First-principles data

* InGaZnO4 in the amorphous state, O atom (bonded to 3 In and 1 Ga; 3.11 Å from the defect) at an O vacancy (charge +2; the missing O was bonded to 2 In and 2 Zn; nearest metals Zn at 2.1 Å, In at 2.3 Å, In at 2.4 Å, Zn at 2.6 Å and Ga at 3.2 Å): LAK on r²SCAN geometries (remark: such values missed their lab check; a learned potential made the glass) electric quadrupole coupling constant C_Q of the O-17 nucleus 2.12 MHz